Calculated properties

Task: estimate the HSE06 result for SrCu2SiSe4 (Ama2).
Answer: computed bandgap energy 2.39 eV